First-principles data

compound; symmetry; functional; result
S2Sc3Se2; C2/m; DFT-HSE06; ΘD (elastic) 404.8 K
Y2Ag2TeSSe2; Cm; PBEsol+SOC; electron band mass 0.36 m_0